According to PET-OMAD-S+D3(BJ) (machine-learned potential), CFN (No. 107) (external pressure of 4 GPa) (remark: without LO-TO splitting) has a highest Γ-point phonon frequency of 2376 cm⁻¹.

At the MACE-MPA-0 (machine-learned potential) level, Y2BiS2 (I4/mmm) (remark: without LO-TO splitting) shows a highest Γ-point phonon frequency of 305 cm⁻¹.

According to rVV10, xenon (Xe) (No. 194) (external pressure of 3 GPa) (remark: without LO-TO splitting) has a highest Γ-point phonon frequency of 95 cm⁻¹.

According to DFT (PBEsol), Mg2LiCd3Cu2 (C222) (remark: without LO-TO splitting) has a highest Γ-point phonon frequency of 355 cm⁻¹.